WGeV (space group I4mm) by DFT (PBEsol) => formation energy -0.08 eV per atom
AlCo₂Nb (space group P4/mmm) by r2SCAN meta-GGA => formation energy -0.26 eV per atom
ScTi₂N (space group P6₃/mmc) by PET-OMat-S (machine-learned potential) => formation energy -0.91 eV per atom
CaAl2Si2-type BaCd2As2 (space group P-3m1) by PET-OMAD-S (machine-learned potential) => formation energy -0.62 eV per atom
WRuN (space group P4/nmm) by r2SCAN meta-GGA => formation energy -0.07 eV per atom
Ga₃P₂Sb (space group I-4m2) by DFT-LDA => formation energy -0.25 eV per atom
Al₂SrGe₂ (space group P-3m1) by r2SCAN meta-GGA => formation energy -0.49 eV per atom
MoVTaP₃ (space group P-6) by DFT (PBEsol) => formation energy -0.90 eV per atom
CaH₂ (space group Fm-3m) by PBE+D3 => formation energy -0.48 eV per atom [measured: CaH2 (Pnma): formation enthalpy -186 kJ/mol (298 K, standard heat of formation)]
B19 PtMo by revTPSS (remark: doubtful: it includes the strain energy of another functional's geometry) => formation energy -0.35 eV per atom
ZnCdSeTe (space group R3m) by PET-OMAD-S (machine-learned potential) => formation energy -0.43 eV per atom
Al₂Ru₃Ti (space group P-3m1) by r2SCAN meta-GGA => formation energy -0.81 eV per atom
CaSr₃O₄ (space group Pm-3m) by rSCAN (remark: doubtful: it includes the strain energy of another functional's geometry) => formation energy -3.04 eV per atom
InAgAu (space group F-43m) by PBE+SOC (remark: doubtful: it includes the strain energy of another functional's geometry) => formation energy -0.07 eV per atom
Ga4PAsSb2 (space group I-42m) by PET-OMat-S+D3(BJ) (machine-learned potential) => formation energy -0.17 eV per atom
D022-Ga₃Ti by PET-OMAD-S (machine-learned potential) => formation energy -0.43 eV per atom
Ba2MoWO8 (space group I-4) by DFT-LDA => formation energy -2.89 eV per atom
antiperovskite Ca₃NSb by DFT (PBEsol) => formation energy -1.18 eV per atom
GaBNP (space group P3m1) by DFT (PBEsol) => formation energy -0.48 eV per atom
LaI (space group P63/mmc) by DFT (PBEsol) => formation energy -1.33 eV per atom
NbZrHf₂N₄ (space group I-4m2) by RPBE => formation energy -1.39 eV per atom
AlB2-type ZrB₂ by PET-MAD-S 1.6 (machine-learned potential) => formation energy -1.07 eV per atom [measured: formation enthalpy -308.78 kJ/mol]
GaCuTi₂ (space group I4/mmm) by DFT (PBE) (remark: doubtful: it includes the strain energy of another functional's geometry) => formation energy -0.28 eV per atom
HgZnTe2 (space group P-4m2) by DFT (PBEsol) => formation energy -0.24 eV per atom